removal of one chlorine atom from an isolated InCl(AsH3) molecule to leave In(AsH3) by PBE0-D3(BJ)//ωB97X-D3(BJ) (remark: not checked against measurements) → 0 K bond dissociation energy 4.44 eV
the gas-phase dissociation Zr(CF3)(OMe)3 → Zr(CF3)(OMe)2 + OCH3 by ωB97M-V//ωB97X-D3(BJ) (remark: not checked against measurements) → 0 K bond dissociation energy 4.87 eV
the gas-phase dissociation TaO(OH) → TaO + OH by ωB97M-V//ωB97X-D3(BJ) (remark: not checked against measurements; spin-contaminated) → 0 K bond dissociation energy 4.99 eV
dissociation of gaseous Al(NH2)2 into Al(NH2) and NH2 by CCSD(T)//ωB97X-D3(BJ) (remark: not checked against measurements) → 0 K bond dissociation energy 2.62 eV
removal of one bromine atom from an isolated ZrClBr2 molecule to leave ZrClBr by CCSD(T)//ωB97X-D3(BJ) (remark: not checked against measurements) → 0 K bond dissociation energy 4.59 eV
gas-phase dissociation Ru(allyl)(CO)3 → Ru(allyl)(CO)2 + CO by PBE0-D3(BJ)//ωB97X-D3(BJ) (remark: not checked against measurements) → 0 K bond dissociation energy 1.23 eV
dissociation of gaseous ZrH3(SH) into ZrH3 and SH by r²SCAN-D4//ωB97X-D3(BJ) (remark: not checked against measurements) → 0 K bond dissociation energy 4.01 eV
gas-phase dissociation AlBr3(thf) → AlBr3 + THF, thf: tetrahydrofuran by r²SCAN-D4//ωB97X-D3(BJ) (remark: not checked against measurements) → 0 K bond dissociation energy 1.53 eV
gas-phase dissociation NbCl4(SMe) → NbCl3(SMe) + Cl by PBE0-D3(BJ)//ωB97X-D3(BJ) (remark: not checked against measurements) → 0 K bond dissociation energy 2.91 eV
gas-phase dissociation HfCp(OH)2 → Hf(OH)2 + Cp by ωB97M-V//ωB97X-D3(BJ) (remark: not checked against measurements) → 0 K bond dissociation energy 4.14 eV
the gas-phase dissociation AlMe(OiPr) → AlMe + OiPr by ωB97M-V//ωB97X-D3(BJ) (remark: not checked against measurements) → 0 K bond dissociation energy 3.27 eV
the gas-phase dissociation Si(OMe) → Si + OCH3 by CCSD(T)//ωB97X-D3(BJ) (remark: not checked against measurements) → 0 K bond dissociation energy 4.55 eV
removal of one fluorine atom from an isolated GeF4(PH3) molecule to leave GeF3(PH3) by r²SCAN-D4//ωB97X-D3(BJ) (remark: not checked against measurements) → 0 K bond dissociation energy 4.97 eV
the gas-phase dissociation Al(tBu)Cl2 → AlCl2 + tBu by CCSD(T)//ωB97X-D3(BJ) (remark: not checked against measurements) → 0 K bond dissociation energy 3.07 eV
gas-phase dissociation SiMe2I → SiMeI + CH3 by PBE0-D3(BJ)//ωB97X-D3(BJ) (remark: not checked against measurements) → 0 K bond dissociation energy 2.55 eV
gas-phase dissociation AlCl2(Me-amd) → AlCl2 + Me-amd, Me-amd: N,N'-dimethylacetamidinato by B2GP-PLYP-D3(BJ)//ωB97X-D3(BJ) (remark: not checked against measurements) → 0 K bond dissociation energy 5.44 eV
removal of one chlorine atom from an isolated SiCl2Br molecule to leave SiClBr by PBE0-D3(BJ)//ωB97X-D3(BJ) (remark: not checked against measurements) → 0 K bond dissociation energy 3.00 eV
gas-phase dissociation SiMe2(OH) → SiMe(OH) + CH3 by ωB97M-V//ωB97X-D3(BJ) (remark: not checked against measurements) → 0 K bond dissociation energy 2.10 eV
removal of one oxygen atom from an isolated MoO2I molecule to leave MoOI by CCSD(T)//ωB97X-D3(BJ) (remark: not checked against measurements; some of this molecule's thresholds have a large triples correction) → 0 K bond dissociation energy 6.35 eV
gas-phase dissociation Br2 → Br + Br, parent molecule: bromine by B2GP-PLYP-D3(BJ)//ωB97X-D3(BJ) (remark: not checked against measurements) → 0 K bond dissociation energy 1.80 eV
dissociation of gaseous HfF3(OH) into HfF3 and OH by r²SCAN-D4//ωB97X-D3(BJ) (remark: not checked against measurements) → 0 K bond dissociation energy 5.65 eV
gas-phase dissociation MoCpH2 → MoH2 + Cp by r²SCAN-D4//ωB97X-D3(BJ) (remark: not checked against measurements) → 0 K bond dissociation energy 3.23 eV
removal of one hydrogen atom from an isolated BH3(OH2) molecule to leave BH2(OH2) by CCSD(T)//ωB97X-D3(BJ) (remark: not checked against measurements) → 0 K bond dissociation energy 4.38 eV
the gas-phase dissociation Ni(C2Me2)(CO)3 → Ni(C2Me2)(CO)2 + CO, C2Me2: 2-butyne by r²SCAN-D4//ωB97X-D3(BJ) (remark: not checked against measurements) → 0 K bond dissociation energy 0.66 eV